Simulation summary

hydroxylated α-cristobalite SiO2(101) (single silanols, 4.9 OH/nm²), C atom (in C6H19HfN4; bonded to 2 H, N and C; one of 2 alike) of the adsorbed product of the step O-Hf(NEtMe)3* + N2H4 → O-Hf(NEtMe)2(NHNH2)* + HNEtMe (earlier: Hf(NEtMe)4 binds at O-H and loses NEtMe as HNEtMe), at a coverage of 0.61/nm²
functional: HSE06 ΔSCF on r2SCAN+rVV10 geometries
remark: its lab check passed, but had no case like this; the product may have lower forms
C 1s core ionization energy (relative to the vacuum level of the surface with no adsorbate, calibrated using one experimental peak): 290.79 eV